Calculated properties

* tetragonal ordered In0.6Ga0.4Sb (100) (I-4m2), film thickness 9.0 Å: optPBE-vdW (remark: doubtful: it includes the strain energy of another functional's geometry) surface energy 0.47 J/m2